Calculated properties

The reaction Ge-Se + HCl → Ge-Cl + H-Se of one molecule with one Ge-Se bond in glassy GeSe2 (at one 2.36 Å bond picked as typical, with the attacked Ge bonded to 4 Se, and the leaving Se to 2 Ge at an angle of 102° to the bond, with the molecule beside it, before it reacts) was studied in r²SCAN+rVV10 (remark: a learned potential made the glass), where its distance from the attacked Ge to the leaving Se equals 2.38 Å, its distance from the attacked Ge to the molecule's Cl equals 3.42 Å, its distance from the molecule's Cl to the transferred H equals 1.35 Å and its distance from the leaving Se to the transferred H equals 3.31 Å.